We ran DFT-r2SCAN on Fe2Zr3Si3(010) in Cmcm (outermost layer 2 Zr, subsurface 2 Si) and found that its workfunction is 3.5 eV. We ran DFT-r2SCAN on the (101) surface of VCoSi in Pnma (ending in VSi over V) and found that its workfunction is 4.2 eV.